DFT results

An In atom (neighbours O at 2.07, 2.11, 2.12, 2.15 and 2.24 Å; nearest metal Zn at 3.02 Å; 4.77 Å from the defect) at an O vacancy (charge +1; the missing O was bonded to 1 In and 3 Ga; nearest metals Ga at 2.0 Å, Ga at 2.3 Å, Ga at 2.4 Å, In at 2.5 Å and Ga at 3.7 Å) in InGaZnO4 with an amorphous structure was studied in r2SCAN meta-GGA (remark: a learned potential made the glass; it may ionize in a larger cell; this form is never the stable one in HSE06), where its net s spin on the atom (in its PAW sphere) equals 0.010 electrons, its net p spin on the atom (in its PAW sphere) equals 0.002 electrons and its net d spin on the atom (in its PAW sphere) equals 0.000 electrons. An O atom (in Cl3H2HfO3Si; bonded to Si and Hf) of the adsorbed product of the step Si-O-H* + HfCl4 → Si-O-HfCl3* + HCl (earlier: SiCl4 binds at O-H and loses Cl as HCl, then H2O replaces the grafted group's Cl with OH, releasing HCl (three times)) on (101)-oriented α-cristobalite SiO2 with a single-silanol surface concentration of 4.9 × 10¹⁴ cm⁻² (at a coverage of 0.61/nm²) was studied in HSE06 ΔSCF on r2SCAN+rVV10 geometries (remark: its lab check passed, but had no case like this; the product may have lower forms), where its core-level O 1s binding energy (from the vacuum level of the adsorbate-free surface, calibrated to one measured line) equals 537.24 eV and its core-level O 1s binding-energy shift (relative to the substrate's own line) equals -0.71 eV. Within PBEsol ΔSCF on r2SCAN+rVV10 geometries, an N atom (bonded to 2 H and C, and to Ru of the surface; donating an H bond to O) of intact adsorbed aniline on Ru(0001), with a quarter layer of O in hcp hollows (2×2) (coverage 0.99 per nm²) (remark: its lab check passed, but had no case like this) is found to have a core-level N 1s binding energy (from the Fermi level, calibrated to one measured line) of 399.94 eV. Within HSE06 on r2SCAN+rVV10 geometries, a free-standing (100) film of 6 cation layers cut from polar orthorhombic (Pca21) HfO2 (polar axis c, at +1.5% biaxial strain, bare) (remark: not checked against measurements; it may have no barrier to the lower form; only metastable; the k-mesh can miss a band edge) is found to have an electron affinity (from the bulk band edge, mean of both faces) of 2.68 eV.